DFT results

When Si (Fd-3m) is measured, the band gap is 1.11 eV (cubic). According to DFT-PBE, diamond cubic Si (Fd-3m, No. 227) has a calculated band gap E_g of 0.61 eV.

Experimentally, Si0.5Ge0.5 (alloy, amorphous) has an optical gap of 1.45 eV (film, hydrogenated a-Si,Ge:H, about 50 at.% Ge, glow discharge, Tauc plot). According to GW (G0W0@PBEsol), ordered Si0.5Ge0.5 (P3m1, No. 156) (-1.5% uniaxial strain along [1-100]) has a calculated band gap E_g of 0.69 eV.

According to DFT-PBEsol, ordered Hf0.5Zr0.25Ti0.25O2 (P-42m, No. 111) (-1.2% biaxial strain in the (001) plane) has a calculated band gap E_g of 3.35 eV.

According to HSE06@PBE, Cd3TeO6 (P21/c) (+1% biaxial strain in the (001) plane) has a calculated band gap E_g of 2.11 eV.